Simulation summary

Ba2LaFe3O9 (space group P-3m1), neutral Fe vacancy (site 2 of 2), 45-atom cell | hybrid DFT (HSE06) | density of states within about 0.4 eV of the Fermi energy 0.051 states/eV per atom | near-EF spin polarization 99.77 % | net spin magnetic moment per cell 31 μ_B | largest single-site spin moment (m_max) 3.653 μ_B
Y6Pt13Ga4 (space group Im-3m) | rMS-RPBEl | density of states within about 0.4 eV of the Fermi energy 0.353 states/eV per atom